[rev-vdW-DF2] B4As3N [P-43m]: energy of mixing from BN and BAs in the F-43m structure = 447.0 meV/atom